Simulation summary

AM05 gives In<sub>5</sub>Co<sub>4</sub>Mn (No. 123) a density of states within about 0.2 eV of the Fermi energy of 0.650 states/eV per atom, a DOS spin polarization near E<sub>F</sub> of -4.17 % and a maximum site-projected spin moment of 3.082 μB. PBEsol predicts that AgNi4Sn (F-43m) has a density of states within about 0.2 eV of the Fermi energy of 1.080 states/eV per atom, a G<sub>VRH</sub> of 44.12 GPa, an E<sub>Hill</sub> of 121.7 GPa, an elastic stiffness c11 of 216.2 GPa, an elastic stiffness c12 of 143.1 GPa and an elastic stiffness c44 of 50.03 GPa. PBEsol+SOC gives Ta<sub>2</sub>Ge (No. 139) (lattice parameters set to Ta<sub>2</sub>Sn values) a density of states within about 0.2 eV of the Fermi energy of 0.491 states/eV per atom and a mean Fermi velocity ⟨v<sub>F</sub>⟩ of 4.730 10⁵ m/s. r2SCAN gives Au<sub>5</sub>Pt (No. 189) (uniaxial ε_[1-100] = -3%, ε<sub>⊥</sub> = 0) a density of states within about 0.2 eV of the Fermi energy of 0.302 states/eV per atom and a uniaxial stress (+ tensile, − compressive) of -8.808 GPa.